rearranged form of bare β-Si3N4(0001), one impact of a neutral 25 eV H atom, incident along the normal, on a line that passes 1.78 Å from N 0.8 Å below the top and 0.46 Å from Si 1.9 Å below the top, slab at 0 K / r2SCAN molecular dynamics (remark: not checked against measurements; one trajectory, not a mean) / kinetic energy of the reflected H: 22.87 eV / share of its energy that the reflected H keeps: 91.5 % / exit angle of the reflected H (from the normal): 66 degrees / scattering angle of the reflected H (from its incident direction): 114 degrees